Sc6SeTe2 (C2/m, monoclinic), point defect Se_i⁰, pure-element reservoirs, 27-atom supercell; r2SCAN-L (remark: doubtful: it includes the strain energy of another functional's geometry); formation energy: -1.2 eV